formula & space group & theory & remark & result \\
\hline
Li$_2$AlSb & F-43m, #216 & PBEsol & - & E$_{form}$ -0.14 eV per atom \\
Rb$_6$Hg$_3$Ge$_4$O$_{12}$ & P1, #1 & r2SCAN with independent particles and HSE06's gap, where absorption reaches 1 per μm & by direct transitions alone, 0.08 eV above the indirect gap & optical absorption edge taken at α = 1 μm⁻¹ 3.43 eV \\